DFT results

* N2H9InP2O8 (Fdd2), V_H^{0}, site 8a at 0 0 0.72, H-rich: r²SCAN E_f (unrelaxed) 2.79 eV, net moment change 1 μB
* (010)-oriented Mg2InPN4 surface (Pmn21), Mg2N2-terminated, with PN beneath, from the bulk band edges: HSE E_vac − E_VBM 5.19 eV
* Ag2Zn3F8 (C2/m), Ag_Zn, site 4h at 0 0.26 0.5, in the growth that favours it most: r²SCAN with HSE06 band edges formation energy with the Fermi level at midgap 0.00 eV
* (100)-oriented IrSbSe4 surface (C2/m), Se-terminated, with Se and IrSb beneath, from the bulk band edges: r²SCAN+rVV10 E_vac − E_VBM 5.49 eV